First-principles data

In₂O₇Pt₂ (space group Fd3̄m) by DFT-HSE06 -> enthalpy of formation -1.11 eV atom⁻¹
BCa₃N₃ (space group P4/mmm) by DFT-HSE06 -> enthalpy of formation -1.08 eV atom⁻¹
GeO₄Ti (space group Cmmm) by r2SCAN+rVV10 -> enthalpy of formation -2.63 eV atom⁻¹
P₅Pr₇Te (space group Cmcm) by DFT-r2SCAN -> enthalpy of formation -1.65 eV atom⁻¹
AgHf₈O₃₂Zr₇ (space group P1) by DFT-r2SCAN -> enthalpy of formation -3.49 eV atom⁻¹
Ba₃O₈Ti₃ (space group P4/mmm) by DFT-r2SCAN -> enthalpy of formation -3.25 eV atom⁻¹
Sn7SbO16 (space group Immm) by r2SCANh -> enthalpy of formation -1.78 eV atom⁻¹
Ge₁₅HfO₅₆Sc₁₆ (space group R3̄m) by DFT-r2SCAN -> enthalpy of formation -2.82 eV atom⁻¹
CuGeZr₄ (space group P4/mcc) by DFT-r2SCAN -> enthalpy of formation -0.43 eV atom⁻¹
ullmannite-type PdSSb by DFT-r2SCAN -> enthalpy of formation -0.45 eV atom⁻¹
manganosite (MnO) by DFT-HSE06 -> enthalpy of formation -1.89 eV atom⁻¹ [experiment: formation enthalpy -92 kcal/mol (manganosite, 298 K)]
Hf₃Sn (space group I4/mmm) by r2SCAN+rVV10 -> enthalpy of formation -0.30 eV atom⁻¹
BaCu₂Se₄Sn (space group Ama2) by r2SCAN+rVV10 -> enthalpy of formation -0.87 eV atom⁻¹
CuSb₃Sn₂ (space group R3m) by r2SCAN+rVV10 -> enthalpy of formation 0.09 eV atom⁻¹
ScZr₇ (space group P6̄m2) by DFT-r2SCAN -> enthalpy of formation 0.00 eV atom⁻¹
Nd₅SnTe₅ (space group C2/m) by r2SCAN+rVV10 -> enthalpy of formation -1.61 eV atom⁻¹